Calculated properties

With DFT-PBEsol, we obtain for the (210) facet of orthorhombic Hf1 Pt1 Zn1 (Pnma) an electron work function of 4.3 eV. Calculations on monoclinic O6 Si2 Ti1 (C2) with DFT-r2SCAN yield a total (electronic + ionic) dielectric constant ε$_{0}$ for screening of a point charge of 5.4. Calculations on the (10$\bar{1}$1) facet of hexagonal Ca5 O13 V3 (P6$_{3}$/m) with the study of adsorption in HSE06+D4 (starting from r2SCAN's structures) yield a ΔE$_{ads}$(OH) at the HSE06-D4 level of 0.27 eV. With r2SCAN+rVV10, we obtain for Cd4MnTe5 (I-4) a formation enthalpy of -0.5 eV per atom. Calculations on cubic Ag32 Nb1 Sc31 (Im$\bar{3}$m) (nonmagnetic calculation) with DFT-r2SCAN yield a volume per atom of 20 A^3/atom. Calculations on the (116) surface of Ca2ScPt7As3 (I-4m2) with DFT-r2SCAN yield an electron work function of 4.5 eV. With rev-vdW-DF2, we obtain for As3Se2 (R-3m) a formation enthalpy of 0.0 eV per atom. With DFT-r2SCAN, we obtain for the (111) facet of orthorhombic B1 Mn1 Y1 (Cmcm) an electron work function of 2.7 eV. Calculations on the (100) surface of CsDyHgTe3 (Cmcm) (atoms: as cut, against: water) with r2SCAN+rVV10 (remark: a learned potential puts a cut that couldn't be used 0.06 J/m² lower; 4f levels left out) yield an ionization energy (IE) calculated with a semilocal XC functional of 4.31 eV, a semi-local DFT electron affinity (EA) of 3.03 eV, an E$_{CBM}$ − E(H⁺/H₂) at pH 7 (semilocal functional, vacuum energy scale) of 1.00 eV, an energy of the water oxidation level at pH 7 relative to the valence band maximum with a nonhybrid functional of -0.94 eV and a lesser of the H₂ and O₂ evolution margins in neutral water without hybrid-functional correction of -0.94 eV. With DFT-r2SCAN, we obtain for the (113) facet of tetragonal Al1 Ni12 Pt3 (P4/mmm) a γ$_{surf}$ of 2.0 J/m2. Calculations on orthorhombic Pd2 Th1 Y1 (Amm2) with DFT-r2SCAN yield a bulk modulus K of 97 GPa. With r2SCAN+rVV10, we obtain for the (100) facet of monoclinic Bi1 In3 S6 (P2$_{1}$/m) a γ$_{surf}$ of 0.4 J/m2.